DFT results

compound; space group; case; functional; remark; result
Mg₂CdHgTe₄; I4̄; -; GGA-PBEsol; -; lowest zone-center optical phonon frequency (negative if imaginary) 31.45 cm⁻¹
La₂NbAsO₈; I4̄m2; (100) in-plane biaxial strain of +2%; G0W0+BSE; doubtful; "exciton binding energy (lowest direct state) 1.045 eV; E_opt (first bright exciton) 6.164 eV; 589 nm refractive index with excitonic contributions included 1.889"
TaRhCo; P63/mmc; +1.5% biaxial strain in the (0001) plane; GGA-PBEsol; -; lowest zone-center optical phonon frequency (negative if imaginary) 74.43 cm⁻¹
Sn3Si7; I-4m2; -; r²SCAN+rVV10; -; atomic volume 23.8 Å^3/atom
Zn₂SnTe₂Se₂; P2; at a pressure of 2 GPa; HSE; -; calculated minimum direct band gap 0.608 eV
Pd3Zn2Al; Cmmm; -; HSE; -; DOS within ~0.2 eV of E_F 0.291 states/eV per atom
Y₂Se₃; C2/m; (001) in-plane biaxial strain of +3%; GGA-PBEsol; without LO-TO splitting; highest Γ-point phonon frequency 212 cm⁻¹
B₄PAs₂Sb; R3m; -; r²SCAN; -; lowest zone-center optical phonon frequency (negative if imaginary) 94.46 cm⁻¹